| compound | theory | remark | n-SBH [eV] | p-SBH [eV] | experiment |
|---|---|---|---|---|---|
| Au on ZnS(001) | r²SCAN with HSE06 band edges | this method failed a lab check: a barrier's change between two contacts on one III–V crystal; this method failed a lab check: a barrier's change between two nitrides or other such compounds on Si or Ge | 1.67 | 1.69 | Au on ZnS: Schottky barrier for electrons = 2 eV (300 K) |
| P4/mmm TaRu(101) on P63mc AlN(11-20) | r²SCAN+rVV10 with HSE06 band edges | this method failed a lab check: a barrier's change between two metals on one substrate | 2.78 | 2.87 | - |